## Ba(BrO3)2·H2O (C2/c, monoclinic)
r²SCAN results
computed band gap: 4.8 eV

## Li4Ca(BO3)2 (Pnnm, orthorhombic)
r²SCAN results
computed band gap: 5.5 eV

## BiSc3(BO3)4 (R32, rhombohedral)
r²SCAN results
computed band gap: 4.3 eV

## CeScS3 (Pnma, orthorhombic)
r²SCAN results
computed band gap: 0.9 eV

## thortveitite-type cadmium pyrovanadate
r²SCAN results
computed band gap: 2.9 eV

## ZnS2O6F2 (P-3, trigonal)
r2SCAN+rVV10 results
computed band gap: 5.9 eV

## BaSnS3 (Pnma, orthorhombic)
r2SCAN+rVV10 results
computed band gap: 1.1 eV

## BaInGaF6 (P3m1)
r²SCAN results
computed band gap: 4.2 eV

## Ba4GaSbO8 (Cmmm)
r²SCAN results
computed band gap: 3.4 eV

## Sr3FeTiO7 (I4mm)
r2SCAN+U results
computed band gap: 0.0 eV

## CaIn2F8 (C2/m, monoclinic)
r²SCAN results
computed band gap: 5.5 eV

## ordered Mg0.5Zn0.5Se (Pmc2_1, orthorhombic)
r2SCAN+rVV10 results
computed band gap: 2.5 eV